DFT results

Crystal & Symmetry & Theory & Energy of mixing from NbFeCoGa and TaFeCoGa in the F-43m structure [meV/atom] \\
\hline
ordered Ta0.75Nb0.25FeCoGa & P-43m & DFT-PBEsol & -0.066 \\